| Compound | Symmetry | Case | Functional | Mean atomic volume [Å³/atom] |
|---|---|---|---|---|
| ordered Mg0.5Cd0.25Zn0.25O | P4mm, #99 | biaxially strained by -4.5% in the (001) plane | r2SCAN | 10.8 |